Au4InSnSb2 (I4/mmm), (100) surface, 5.6 Å film
functional: DFT (r2SCAN)
γ_surf: 0.48 J/m^2

Fe2LaSi (11-20) surface (R-3m, No. 166), film 6.1 angstroms in thickness
functional: DFT (r2SCAN)
γ_surf: 1.51 J/m^2

Zr2BTe (11-20) surface (P6_3/mmc, No. 194), film 5.4 angstroms in thickness
functional: DFT (PBEsol)
γ_surf: 2.00 J/m^2

NbInSr2O6 (010) surface (P2_1/c, No. 14), film 8.6 angstroms in thickness
functional: DFT (r2SCAN)
γ_surf: 1.27 J/m^2

Mo4WNb5 (101) surface (P4/mmm, No. 123), film 12.5 angstroms in thickness
functional: DFT (PBEsol)
γ_surf: 3.37 J/m^2

TaScO4 (100) surface (Pmn2_1, No. 31), film 5.9 angstroms in thickness
functional: HISS+SOC
remark: doubtful: it includes the strain energy of another functional's geometry
γ_surf: 0.61 J/m^2

CaPt2AlSi (P4/nmm), (100) surface, 8.3 Å film
functional: r²SCAN+SOC
remark: doubtful: it includes the strain energy of another functional's geometry
γ_surf: 1.20 J/m^2

Pd2Te3 (R-3), (11-20) surface, 10.6 Å film
functional: DFT (PBEsol)
γ_surf: 0.49 J/m^2

Ti5Te (Cmmm), (100) surface, 4.0 Å film
functional: DFT (r2SCAN)
γ_surf: 1.52 J/m^2

Bi2TiHf3P2 (11-20) surface (P3m1, No. 156), film 7.5 angstroms in thickness
functional: DFT (r2SCAN)
γ_surf: 1.47 J/m^2

Pt5Al (C2/m), (110) surface, 10.9 Å film
functional: r²SCAN+SOC
remark: doubtful: it includes the strain energy of another functional's geometry
γ_surf: 1.93 J/m^2

AlGa4N3P2 (100) surface (C2, No. 5), film 15.4 angstroms in thickness
functional: hybrid DFT (HSE06)
remark: doubtful: it includes the strain energy of another functional's geometry
γ_surf: 2.07 J/m^2

In2Ag2AuPd2 (100) surface (C2/m, No. 12), film 9.1 angstroms in thickness
functional: WC
remark: doubtful: it includes the strain energy of another functional's geometry
γ_surf: 1.09 J/m^2

Ti2Zr2C3 (001) surface (C2/m, No. 12), film 10.5 angstroms in thickness
functional: hybrid DFT (HSE06)
remark: doubtful: it includes the strain energy of another functional's geometry
γ_surf: 2.22 J/m^2

TaCo8 (I4/mmm), (101) surface, 9.6 Å film
functional: r²SCAN+rVV10
γ_surf: 2.95 J/m^2

Bi2Sn2Ca (10-11) surface (R-3m, No. 166), film 11.6 angstroms in thickness
functional: DFT-LDA
remark: doubtful: it includes the strain energy of another functional's geometry
γ_surf: 0.84 J/m^2

AgV3S6 (11-20) surface (R-3, No. 148), film 8.2 angstroms in thickness
functional: DFT (PBEsol)
remark: doubtful: the reference from which the result counts may be unsound
γ_surf: 0.37 J/m^2

CuLi4NBr2 (100) surface (Immm, No. 71), film 7.3 angstroms in thickness
functional: DFT (r2SCAN)
γ_surf: 0.78 J/m^2

Ga10NiLa2 (101) surface (I4/mmm, No. 139), film 8.5 angstroms in thickness
functional: DFT (PBEsol)
γ_surf: 1.02 J/m^2

LiO3 (010) surface (Imm2, No. 44), film 12.4 angstroms in thickness
functional: DFT (r2SCAN)
γ_surf: 0.55 J/m^2

InAgBa4 (101) surface (P4/mmm, No. 123), film 7.9 angstroms in thickness
functional: DFT (r2SCAN)
γ_surf: 0.39 J/m^2

Pd12W (001) surface (Im-3, No. 204), film 11.0 angstroms in thickness
functional: BLYP
remark: doubtful: it includes the strain energy of another functional's geometry
γ_surf: 1.15 J/m^2

GaCuNiLa (11-20) surface (R3m, No. 160), film 6.3 angstroms in thickness
functional: MS-B86bl
remark: doubtful: it includes the strain energy of another functional's geometry
γ_surf: 1.22 J/m^2

BiCuS2 (11-20) surface (R-3m, No. 166), film 8.3 angstroms in thickness
functional: hybrid DFT (HSE06)
γ_surf: 0.16 J/m^2